Computed values

diamond cubic Si (Fd-3m), C on Si's site next to interstitial Cr, charge 0, Cs symmetry, local vibrational mode: the highest of 2 found about its light atoms by r2SCAN (remark: further local modes may be missing) => ¹²C→¹³C isotope shift of the harmonic frequency for the defect's C atom -24.3 1/cm, isotopic shift Δν in the harmonic approximation (³⁰Si relative to ²⁸Si at a site 1.92 Å from the C of the defect) -2.2 1/cm
bixbyite indium oxide, V_In–N_O pair, charge +2, C1 symmetry, local vibrational mode: the 3rd highest of 3 found about its light atoms by r2SCAN (remark: its lab check passed, but had no case like this; the defect has a further local mode, which wasn't calculated) => harmonic ¹⁴N → ¹⁵N isotope shift for the defect N atom -5.2 1/cm
alpha-quartz silica (P3_221), H_i–V_Si pair, charge -3, C1 symmetry, local vibrational mode: the 2nd highest of 3, a bend or wag of H across its bond to O by r2SCAN (remark: may depend on the cell's size and k-points; may lie within the host's longitudinal optical band) => ¹⁶O → ¹⁸O isotope shift of the harmonic frequency for an O atom 1.05 Å from the defect H atom -2.9 1/cm
alpha-Al2O3 (R-3c), C on Al's site next to interstitial O, charge +1, C1 symmetry, local vibrational mode: the 3rd highest of 4 by r2SCAN (remark: its lab check passed, but had no case like this) => ¹²C→¹³C isotope shift of the harmonic frequency for the defect's C atom -28.7 1/cm, change in harmonic vibrational frequency upon ¹⁸O labeling of the ¹⁶O atom of the defect -2.2 1/cm, ¹⁶O → ¹⁸O isotope shift of the harmonic frequency for an O atom 1.38 Å from the defect C atom -6.0 1/cm
4H-silicon carbide (P6_3mc), C_i–C_i pair, 4H polytype, charge +2, Cs symmetry, local vibrational mode: the highest of 4, shared by the defect's C and C by r2SCAN => ¹²C→¹³C isotope shift of the harmonic frequency with both defect C atoms substituted -64.4 1/cm, change in harmonic wavenumber when one carbon-12 atom 1.36 Å from the defect's carbon is replaced by carbon-13 -6.3 1/cm
monoclinic hafnium oxide, H_i–Sc_Hf pair, charge 0, C1 symmetry, local vibrational mode: the highest of 3, mainly a stretch of O-H by r2SCAN (remark: rough, as the stretch pulls hard on its neighbours) => change in harmonic wavenumber upon deuteration at the defect's H site -912.4 1/cm, H/D wavenumber ratio in the harmonic approximation on deuteration of the defect 1.374, ¹⁶O → ¹⁸O isotope shift of the harmonic frequency for an O atom 0.98 Å from the defect H atom -10.7 1/cm
beta-silicon nitride, Mg_Si–C_Si pair, charge -2, C1 symmetry, local vibrational mode: the 2nd highest of 3 found about its light atoms by r2SCAN (remark: further local modes may be missing) => ¹²C→¹³C isotope shift of the harmonic frequency for the defect's C atom -6.9 1/cm
ordered Hf0.5Zr0.5O2 (Pc), H_i–F_O pair, polar orthorhombic phase, Hf and Zr in alternate (001) planes, charge -2, at a 3-fold site of O, C1 symmetry, local vibrational mode: the 2nd highest of 3 by r2SCAN => change in harmonic wavenumber upon deuteration at the defect's H site -358.5 1/cm, H/D wavenumber ratio in the harmonic approximation on deuteration of the defect 1.385
carbon (C) (Fd-3m), H_i–B_C pair, charge 0, C1 but nearly Cs symmetry, local vibrational mode: the highest of 3, an asymmetric C-H-B stretch by r2SCAN => change in harmonic wavenumber upon deuteration at the defect's H site -754.9 1/cm, H/D wavenumber ratio in the harmonic approximation on deuteration of the defect 1.369, isotopic shift Δν in the harmonic approximation (¹⁰B relative to ¹¹B at the B atom of the defect) 4.8 1/cm
wurtzite zinc oxide (P6_3mc), N_O–Al_Zn pair, charge 0, Cs symmetry, local vibrational mode: the 7th highest of 9, in a phonon gap by r2SCAN (remark: its lab check passed, but had no case like this) => harmonic ¹⁴N → ¹⁵N isotope shift for the defect N atom -1.1 1/cm
InGaZnO4 (P2/m), interstitial H next to interstitial O, Ga and Zn ordered in rows, charge +1, C1 symmetry, local vibrational mode: the 4th highest of 4, a bend or wag of H across its bond to O by r2SCAN => change in harmonic wavenumber upon deuteration at the defect's H site -241.0 1/cm, H/D wavenumber ratio in the harmonic approximation on deuteration of the defect 1.334, change in harmonic vibrational frequency upon ¹⁸O labeling of the ¹⁶O atom of the defect -9.2 1/cm
zinc-blende Si0.5Ge0.5, H_i–Ga_Si pair, an ordered alloy, charge 0, Cs symmetry, local vibrational mode: the highest of 4 found about its light atoms, mainly a stretch of Ge-H by r2SCAN (remark: rough, as the stretch pulls hard on its neighbours) => change in harmonic wavenumber upon deuteration at the defect's H site -633.8 1/cm, H/D wavenumber ratio in the harmonic approximation on deuteration of the defect 1.409
monoclinic gallium oxide, H_i–C_O pair, charge -1, at a 3-fold site of O, Cs symmetry, local vibrational mode: the 3rd highest of 4, a bend or wag of H across its bond to C by r2SCAN => ¹²C→¹³C isotope shift of the harmonic frequency for the defect's C atom -3.4 1/cm
wurtzite gallium nitride (P6_3mc), H_i–As_N pair, charge -1, Cs symmetry, local vibrational mode: the 3rd highest of 3 by r2SCAN => change in harmonic wavenumber upon deuteration at the defect's H site -315.2 1/cm, H/D wavenumber ratio in the harmonic approximation on deuteration of the defect 1.351
zinc-blende gallium phosphide, H_i–Cd_Ga pair, charge 0, C3v symmetry, local vibrational mode: the highest of 4, mainly a stretch of P-H by r2SCAN => change in harmonic wavenumber upon deuteration at the defect's H site -720.2 1/cm, H/D wavenumber ratio in the harmonic approximation on deuteration of the defect 1.397
wurtzite aluminum nitride (P6_3mc), H_i–C_N pair, charge 0, Cs symmetry, local vibrational mode: the only one, mainly a stretch of C-H by r2SCAN => change in harmonic wavenumber upon deuteration at the defect's H site -811.5 1/cm, H/D wavenumber ratio in the harmonic approximation on deuteration of the defect 1.360, ¹²C→¹³C isotope shift of the harmonic frequency for the defect's C atom -9.1 1/cm
rutile SnO2 (P42/mnm), In on Sn's site next to interstitial H, charge 0, C1 symmetry, local vibrational mode: the 3rd highest of 3, a bend or wag of H across its bond to O by r2SCAN (remark: may lie within the host's longitudinal optical band) => ¹⁶O → ¹⁸O isotope shift of the harmonic frequency for an O atom 0.98 Å from the defect H atom -4.2 1/cm